[r2SCAN+rVV10] PbRh3Sc2 in #123: volume = 17.0 Å³/atom
[HSE] AsSe4Tl3 in #160: calculated least direct gap = 1.69 eV
[HSE] PbZnTeO6 in P312: calculated least direct gap = 1.16 eV
[HSE] Ba2Br3Cl2Cs in #14: calculated least direct gap = 5.91 eV
[HSE (32% exact exchange)] C dopant in Al40In8N48 under an applied strain of +1%: energy over the unstrained binaries = 84 meV per cation
[r²SCAN] BrMoS in #216: density = 5.48 g/cm³, energy above competing phases = -24 meV/atom, cohesive energy = 4.21 eV/atom
[PBE0] rock-salt CaO in Fm-3m: calculated band gap = 6.05 eV; vs expt.: band gap = 6.9 eV (direct, optical)
[GGA-PBE] L12 YPt3 in Pm-3m: net magnetic moment = 0.00 μB/atom
[PBE] Ag3Pt/Re/Pd(111) heterostructure subjected to +2% strain at T = 50 °C: d-band centre = -4.22 eV, lowest exchange energy with the second layer = 0.34 eV, CO adsorption energy = -1.80 eV, M-CO stretch of atop CO = 463 cm⁻¹, C-O stretch of atop CO = 2021 cm⁻¹
[r2SCAN+rVV10] MgPRb(001) surface in #129: ionization energy = 1.74 eV
[r2SCAN+rVV10] HgSe4Y2 in #164: density = 5.63 g/cm³, energy above competing phases = 89 meV/atom, cohesive energy = 4.44 eV/atom
[r2SCAN+U] LiLa2MnO6 in P21/c: formation energy = -2.84 eV/atom
[r²SCAN] CoPrSi3 in #107: density = 5.75 g/cm³, energy above competing phases = 8 meV/atom, states at Fermi level = 0.35 per eV per atom
[r2SCAN+U] CuFeInO4 in Cm: volume = 11.7 Å³/atom
[r²SCAN] ThNiSn in F-43m: density = 9.63 g/cm³, energy above competing phases = -107 meV/atom, cohesive energy = 5.35 eV/atom
[r²SCAN] CeClGd2O4 in #119: formation energy = -3.50 eV/atom